First-principles data

Hf2MoGa5 [I4/mmm] | SOGGA11 | density of states within about 0.4 eV of the Fermi level 0.488 states/eV per atom
trigonal TiMoN2 [P-3m1, no. 164], O on the N site, 1 out of 18 | DFT (PBEsol) | density of states within about 0.4 eV of the Fermi level 0.315 states/eV per atom
cubic Mo3Co [Pm-3n, no. 223] | DFT (r2SCAN) | density of states within about 0.4 eV of the Fermi level 0.893 states/eV per atom | spin polarisation near the Fermi level -17.39 % | shear modulus (Hill average) 112.0 GPa | Young's modulus (Hill average) 292.9 GPa | elastic constant C11 470.9 GPa | elastic constant C12 145.0 GPa
NbRh [P4/mmm] | DFT (r2SCAN) | density of states within about 0.4 eV of the Fermi level 0.844 states/eV per atom
tetragonal Ti4MoCu3 [P4/mmm, no. 123], Mn on the Mo site, 1 out of 4 | SOGGA11 | density of states within about 0.4 eV of the Fermi level 1.129 states/eV per atom | spin polarisation near the Fermi level 3.23 % | net spin moment of the cell 6.012 μB
tetragonal LaRhAl4Si2 [P4/mmm, no. 123] | optB88-vdW | density of states within about 0.4 eV of the Fermi level 0.297 states/eV per atom
cubic Fe12PtPd3 [Im-3m, no. 229] | DFT (r2SCAN) | density of states within about 0.4 eV of the Fermi level 0.876 states/eV per atom | spin polarisation near the Fermi level -73.13 % | largest spin moment on one atom 3.083 μB
tetragonal CdSnS2 [P4/mmm, no. 123], neutral S on the Sn site, 32 atoms/cell | DFT (PBEsol) | density of states within about 0.4 eV of the Fermi level 0.222 states/eV per atom
trigonal Pt5Se8Te2 [P-3m1, no. 164], neutral Pt monovacancy (site 2 of 3), 45 atoms/cell | HISS | density of states within about 0.4 eV of the Fermi level 0.158 states/eV per atom
tetragonal Zr4CoAg [P4/mmm, no. 123] | DFT (r2SCAN) | density of states within about 0.4 eV of the Fermi level 0.655 states/eV per atom | spin polarisation near the Fermi level -2.85 % | largest spin moment on one atom 1.508 μB
TaWS3Te, Sb on the Te site in a sheet, 1 out of 6 | hybrid DFT (HSE06) | density of states within about 0.4 eV of the Fermi level 0.323 states/eV per atom
monoclinic Fe5Si [P2/m, no. 10] | DFT (PBEsol) | density of states within about 0.4 eV of the Fermi level 0.918 states/eV per atom | spin polarisation near the Fermi level 13.43 % | largest spin moment on one atom 2.204 μB
orthorhombic Sr3Ti2RuO9 [Cmmm, no. 65], Nb on the Ti site, 1 out of 4 | DFT (r2SCAN) | density of states within about 0.4 eV of the Fermi level 0.120 states/eV per atom | net spin moment of the cell 3 μB | largest spin moment on one atom 1.012 μB
CaMgAg5 [I-4m2], Au substituting for Mg, 1 in 4 | r2SCAN+rVV10 | density of states within about 0.4 eV of the Fermi level 0.338 states/eV per atom
Fe3Al2Si [P63/mmc], neutral Al vacancy, 36-atom cell | HISS | density of states within about 0.4 eV of the Fermi level 0.240 states/eV per atom | spin polarisation near the Fermi level -18.60 % | net spin moment of the cell 41.18 μB | largest spin moment on one atom 2.616 μB
cubic Cu7P [Fm-3m, no. 225] | PBEsol+D3(BJ) | density of states within about 0.4 eV of the Fermi level 0.286 states/eV per atom